First-principles data

[r²SCAN] SnIF in Ama2: formation energy per atom = -1.43 eV atom⁻¹
[r2SCANh] InI in Cmcm: formation energy per atom = -0.56 eV atom⁻¹; vs measured: formation enthalpy = -116.3 kJ/mol (298 K)
[r2SCAN+rVV10] Nb2VRu3 in Pmma: formation energy per atom = -0.27 eV atom⁻¹
[r2SCAN+rVV10] Na2CdSe2 in I-42d: formation energy per atom = -1.04 eV atom⁻¹